ωB97X-D3(BJ) predicts that gaseous Sn(N(CH3)2)3(CH3O) has a dipole moment of 1.28 D.

r²SCAN ΔSCF on r²SCAN+rVV10 geometries predicts that a Co atom (bonded to 7 C) of intact adsorbed CoCp(CO)2 on hydroxylated monoclinic ZrO2(-111), with 4.5 bridging OH per nm² (coverage 0.75 per nm²) (remark: its lab check passed, but had no case like this; its calibration, in a metal, may not carry over; less sure for a transition metal in a compound) has a core-level Co 2p3/2 binding energy (from the vacuum level of the adsorbate-free surface, calibrated to one measured line) of 786.16 eV.

RPBE//rev-vdW-DF2 predicts that the reaction MoCp2Cl2* + Si* → MoCp2Cl* + SiCl* on Mo(110) precovered with 11.4 Si per nm² (cell cross-section 1.75 nm^2) (remark: the surface itself rearranges) has an activation barrier from the separately adsorbed reactants of 0.32 eV.

r²SCAN-D4//ωB97X-D3(BJ) gives the reactant complex of the gas-phase abstraction Pt(MeCp)(CH3)3 + CF3 → Pt(MeCp)(CH2)(CH3)2 + CHF3 (doublet state) (remark: not checked against measurements) an enthalpy at 298 K relative to the separated reactants of -6.6 kJ/mol.

HSE06 on r²SCAN+rVV10 geometries gives the AbC BcA-stacked PtSSe/PtSe2 heterobilayer with PtSSe on top, ordered Se-Pt-S from the bottom (atomic planes listed from the bottom, A/B/C for anions, layers strained to share one in-plane unit cell) (remark: not checked against measurements) a computed band gap of 1.56 eV.

r²SCAN on HSE06 geometries predicts that the titanium-calcium pair (Ti_Hf–Ca_Hf) in m-hafnium dioxide (charge -1, spin 1/2, about C1 symmetry, nucleus: O with 3 Hf at 2.15 to 2.18 Å and 1 O at 2.16 Å, with the most spin) (remark: this charge is never the stable one; in a test radical the isotropic part was over 25% off the all-electron value) has an isotropic ¹⁷O hyperfine coupling a of -97.9 MHz and an axial ¹⁷O hyperfine coupling b (A∥ = a + 2b) of -87.7 MHz.

r²SCAN predicts that V_W-mediated Ga_W diffusion in bcc wolfram (path: the lowest for long-range travel) has a migration barrier of 2.21 eV.

HSE06+D3(BJ) predicts that the nitrogen vacancy near the interface between hexagonal BN and monolayer WSe2 (5.1 Å into the h-BN from interface 1, at a site bonded to 3 B, Fermi level at the VBM of monolayer WSe2, against N2 molecules) (remark: one site in one model; includes a wider rearrangement of the stack; not checked against measurements) has a formation energy (charge +1) of 6.57 eV.